model native oxide of Cu: Cu2O(100), bridging OH coverage 5.6 per nm², reaction O-H* + Ru(dmpd)2 → O-Ru(dmpd)* + Hdmpd (Ru(dmpd)2 = bis(2,4-dimethylpentadienyl)ruthenium), 1.43 nm² cell by HSE06-D3(BJ)//r2SCAN+rVV10 (remark: not checked against measurements) → reaction energy with the products still adsorbed, referenced to the separated reactants -0.23 eV, reaction energy between isolated reactants and isolated products 0.62 eV, ΔE_des (gaseous product) 0.85 eV
Si(100)-(2×1), with one OH and one H on each dimer, and every OH on the same side of the row, band of the Si-O stretch of OH bonded to Si (one mode per cell) at the reacting site before the step O-H* + MoO2Cl2 → O-MoO2Cl* + HCl, 1.2 nm² cell by PBEsol (remark: not checked against measurements; rough, from few k-points) → in-plane IR intensity per cell (x + y) 78 km/mol